First-principles data

Calculations on a F-for-O substitution paired with an Y-for-Zr substitution in monoclinic zirconium oxide (P21/c) (charge +1, spin 1/2, on the O site with 3 Zr at a mean 2.09 Å, about C1 symmetry, nucleus: F with 2 Zr at 2.13 to 2.29 Å and 1 Y at 2.23 Å, part of the defect, 2.82 Å from the atom with the most spin) with hybrid DFT (HSE06) (remark: in a test radical the isotropic part was over 25% off the all-electron value) yield an isotropic ¹⁹F hyperfine coupling constant of 3.72 MHz and a ¹⁹F axial hyperfine parameter (A∥ − a_iso)/2 of 6.47 MHz.